formula & space group & system & functional & remark & result \\
\hline
Ga3AlAs2Sb2 & P3m1 & - & DFT-PBEsol & - & calculated energy gap 0.00 eV \\
cubic sodium lithium gallium fluoride Na2LiGaF6 & Fm-3m, cubic & - & DFT-PBEsol & without LO-TO splitting & maximum zone-center phonon frequency (no LO-TO splitting) 574 cm⁻¹ \\
chalcopyrite As2BeGe & - & - & DFT-r2SCAN & - & V/N 19.8 Å³ per atom \\
CaRh3GaGe & P-6m2 & - & DFT-HSE06 & - & bulk modulus B 145 GPa \\
trigonal MgCaPt2Al2 intermetallic & P-3m1, trigonal & - & DFT-r2SCAN & - & ρ_ab (phonon-limited, 300 K) 10.49 μΩ·cm; c-axis ρ_e-ph at 300 K 39.57 μΩ·cm; λ 0.465; 300 K electron mean free path 9.190 nm \\
orthorhombic ordered LaTa0.5Nb1.5Ir2 & C222, orthorhombic & - & HSEsol+SOC & - & density of states N(E) averaged over approximately E_F ± 0.2 eV 0.528 states/eV per atom \\
tetragonal SbScSe & P4/nmm, tetragonal & [001] axis strained uniaxially by +1.5% & DFT-PBEsol & - & density of states N(E) averaged over approximately E_F ± 0.2 eV 0.399 states/eV per atom; elastic strain energy 1.774 meV/atom; uniaxial stress (tension positive) 1.591 GPa \\
orthorhombic IrAl5 intermetallic & Pmmm, orthorhombic & - & DFT-HSE06 & - & softest optical mode frequency at q = 0 (negative if unstable) 107.6 cm⁻¹ \\
monoclinic rubidium potassium thallium iodide Rb2KTlI4 & P2/m, monoclinic & - & DFT (LDA) & - & V/N 41.9 Å³ per atom \\
tetragonal PtAu2Zn intermetallic & P4/mmm, tetragonal & - & DFT-HSE06 & - & V/N 16.0 Å³ per atom \\
orthorhombic AgAs4Ba2Li3Sr2 & Imm2, orthorhombic & - & DFT (LDA) & doubtful: it includes the strain energy of another functional's geometry & ΔH_f -0.98 eV atom⁻¹ \\
davemaoite (calcium metasilicate) & Pm-3m, cubic & +3% biaxial strain parallel to (110) & rigid-ion Morse (force field) & - & softest optical mode frequency at q = 0 (negative if unstable) 160.7 cm⁻¹ \\
trigonal calcium cobalt platinum oxide CaCoPtO6 & P312, trigonal & - & DFT-r2SCAN & - & V/N 12.0 Å³ per atom \\
triclinic ordered In0.5Ga0.5AsO4 & P-1, triclinic & - & DFT-r2SCAN & - & softest optical mode frequency at q = 0 (negative if unstable) 108.6 cm⁻¹ \\
cubic magnesium hafnium arsenide MgHf3As4 & Pm-3m, cubic & - & DFT-r2SCAN & - & density of states N(E) averaged over approximately E_F ± 0.2 eV 0.298 states/eV per atom \\
La3CoSb & Pm-3m & - & DFT-PBEsol & - & density of states N(E) averaged over approximately E_F ± 0.2 eV 0.815 states/eV per atom; Hill-averaged shear modulus G_H 22.69 GPa; VRH Young's modulus 60.00 GPa; ν_H 0.322; polycrystalline longitudinal elastic wave velocity v_l 3.499 km/s; aggregate shear-wave velocity V_S 1.792 km/s \\
hexagonal InN2SiZr4 & P-6m2, hexagonal & - & PET-OMat-S (machine-learned potential) & - & bulk modulus B 136 GPa \\
CaTi2O4-type magnesium aluminate & - & - & DFT-HSE06 & - & calculated energy gap 7.18 eV \\
Hf2Au3Rh & P4mm & - & DFT (LDA) & - & ΔH_f -0.74 eV atom⁻¹ \\
Pb3HgS4 & P4/mmm & - & PET-OMat-S (machine-learned potential) & - & elastic tensor component C44 15.67 GPa; ν_H 0.306; polycrystalline longitudinal elastic wave velocity v_l 3.353 km/s; aggregate shear-wave velocity V_S 1.774 km/s; θ_D from elastic constants 199.7 K \\
trigonal yttrium aluminum tungsten oxide YAlWO6 & P312, trigonal & - & PET-MAD-S 1.6 (machine-learned potential) & - & bulk modulus B 166 GPa \\
tetragonal zirconium molybdenum silicide ZrMoSi6 & P4/mmm, tetragonal & keeping the ZrMoAl6 lattice & HISS & - & net magnetic moment μ 0.10 Bohr magnetons per atom \\
Ca3SnSe4 & Pm-3m & - & DFT (LDA) & - & V/N 24.9 Å³ per atom \\
rhombohedral ordered Si1.5Ge1.5N4 & R-3m, rhombohedral & - & SevenNet-l3i5 (machine-learned potential) & - & V/N 9.3 Å³ per atom \\
orthorhombic TaNb2Al9 intermetallic & Fmmm, orthorhombic & - & DFT-PBEsol & - & density of states N(E) averaged over approximately E_F ± 0.4 eV 0.170 states/eV per atom; Hill-averaged shear modulus G_H 110.5 GPa; VRH Young's modulus 260.8 GPa; ν_H 0.179; polycrystalline longitudinal elastic wave velocity v_l 7.240 km/s; aggregate shear-wave velocity V_S 4.526 km/s \\
BaSrCl4 & P4/mmm & 1 + 1 superlattice & TASK & - & average electron effective mass 0.82 m₀ \\
V3GaO8 & Cm & - & DFT-PBEsol & - & maximum spin magnetic moment on a single atom 0.718 μ_B \\
monoclinic ordered Cs0.5Rb0.5TlHgS2 & P2, monoclinic & - & DFT-r2SCAN & doubtful: the cell and its end members may not have kept one structure & E_mix (ref. CsTlHgS2 and RbTlHgS2, both P2/c) 1.504 meV/atom \\
Ta2Nb3W & R-3m & - & DFT-HSE06 & - & V/N 18.1 Å³ per atom \\
monoclinic BaBrClH & Pm, monoclinic & P = 2 GPa & HISS+SOC & - & V/N 25.3 Å³ per atom \\
Mg2SeTe & P4/mmm & +3.38% shear strain between [100] and [001] & DFT-PBEsol & - & elastic strain energy 2.836 meV/atom; shear stress 1.164 GPa \\
cubic nickel gallium germanide Ni4GaGe3 & Im-3m, cubic & - & DFT (LDA) & - & density of states N(E) averaged over approximately E_F ± 0.2 eV 0.432 states/eV per atom \\